{"formula": "monoclinic NaNi2O4", "sg": "P21/m", "xc": "r2SCAN meta-GGA", "density [g/cm³]": 4.43, "energy above competing phases [meV/atom]": -14, "cohesive energy [eV/atom]": 4.38}
{"formula": "hexagonal GdCdZn", "sg": "P63/mmc", "xc": "r2SCAN meta-GGA", "largest atomic moment [μB]": 7.29, "magnetisation [T]": 1.33, "size of the spin polarisation at Fermi level [%]": 15, "lead of parallel spins over the best other order [meV per magnetic atom]": 31.9}
{"formula": "hexagonal Zr3Ti2Cu3", "sg": "P63/mcm", "xc": "r2SCAN meta-GGA", "largest atomic moment [μB]": 0.57, "magnetisation [T]": 0.00, "size of the spin polarisation at Fermi level [%]": 0.0, "lead of parallel spins over the best other order [meV per magnetic atom]": -18}
{"formula": "tetragonal Sc2MgSi2", "sg": "P4/mbm", "xc": "DFT (PBE)", "volume [Å³ per atom]": 18.7}
{"formula": "monoclinic TlCuHfTe3", "sg": "P21/m", "xc": "r2SCAN+rVV10", "bulk modulus [GPa]": 35}
{"formula": "orthorhombic SrNiGe", "sg": "Pnma", "xc": "r2SCAN meta-GGA", "density [g/cm³]": 5.38, "energy above competing phases [meV/atom]": -32, "cohesive energy [eV/atom]": 3.99, "states at Fermi level [per eV per atom]": 0.54}
{"formula": "rhombohedral BiFe3O6", "sg": "R3", "xc": "r2SCAN+U", "volume [Å³ per atom]": 11.4}
{"formula": "LiGe2VO6", "sg": "C2/c", "xc": "r2SCAN+U+rVV10", "energy of formation [eV per atom]": -2.15}
{"formula": "tetragonal cadmium silicon diphosphide", "sg": "I-42d", "xc": "r2SCAN meta-GGA", "energy of formation [eV per atom]": -0.29, "experiment": "formation enthalpy -108.8 kJ/mol"}
{"formula": "monoclinic K2AgAuCl6", "sg": "C2/m", "xc": "r2SCAN+rVV10", "volume [Å³ per atom]": 26.6}
{"formula": "orthorhombic TiTa5Be2B", "sg": "Fmm2", "xc": "r2SCAN meta-GGA", "volume [Å³ per atom]": 14.2}
{"formula": "trigonal CdTiTeO6", "sg": "P312", "xc": "r2SCAN meta-GGA", "bulk modulus [GPa]": 129}
{"formula": "monoclinic VTeSe", "sg": "P21/m", "case": "double counting: fixed, kelvin: 600", "xc": "PBEsol+DMFT at 600 K with a fixed double counting", "magnetic ions' share of the states at the poorer edge of the gap by DMFT, taken as 0 if there is no gap or a wide band sets it [%]": 0.0}
{"formula": "Li2BaAs2", "sg": "I4/mmm", "xc": "r2SCAN+rVV10", "energy of formation [eV per atom]": -1.04}
{"formula": "trigonal NaEuGdF6", "sg": "P3", "xc": "DFT (PBE)", "volume [Å³ per atom]": 13.9}
{"formula": "MgMn5As4", "sg": "P-4m2", "xc": "r2SCAN meta-GGA", "energy of formation [eV per atom]": -0.49}